DFT results

With r2SCAN meta-GGA, we obtain for HfIrPdGa (F-43m) a Ga 4s electron count per atom (filled states) of 1.1, a DOS-weighted average of E − EF over occupied Ga 4s states of -7.60 eV, a Ga 4p electron count per atom (filled states) of 2.4 and a DOS-weighted average of E − EF over occupied Ga 4p states of -4.09 eV.
With r2SCAN meta-GGA, we obtain for beta-tantalum oxynitride (P21/c) a Ta 5d electron count per atom (filled states) of 2.4, an occupied Ta 5d band centre relative to the VBM of -4.06 eV, an O 2p electron count per atom (filled states) of 4.9, an occupied O 2p band centre relative to the VBM of -3.49 eV, a N 2p electron count per atom (filled states) of 4.1 and an occupied N 2p band centre relative to the VBM of -2.69 eV.
Calculations on Zr5NiSb3 (P63/mcm) with r2SCAN meta-GGA yield a Zr 4d electron count per atom (filled states) of 3.3, a DOS-weighted average of E − EF over occupied Zr 4d states of -2.06 eV, a Ni 3d electron count per atom (filled states) of 8.8, a DOS-weighted average of E − EF over occupied Ni 3d states of -2.06 eV, a Sb 5s electron count per atom (filled states) of 1.5 and a DOS-weighted average of E − EF over occupied Sb 5s states of -10.27 eV.
Calculations on ordered Sn0.25Ge0.25Si0.5 (I-42d) with r2SCAN meta-GGA yield a Sn 5s electron count per atom (filled states) of 1.3, an occupied Sn 5s band centre relative to the VBM of -8.03 eV, a Sn 5p electron count per atom (filled states) of 2.6, an occupied Sn 5p band centre relative to the VBM of -3.40 eV, a Ge 4s electron count per atom (filled states) of 1.3 and an occupied Ge 4s band centre relative to the VBM of -9.55 eV.